{"formula": "Pd at the Σ5 (001) twist grain boundary in bcc Mo", "case": "one solute atom per 0.99 nm²", "xc": "r²SCAN", "remark": "not checked against measurements", "free-surface segregation energy, ΔE_seg^FS, relative to substitutional solute in bulk Mo, for the lowest-energy site on either fracture surface (negative = segregation favored) [eV]": -2.13}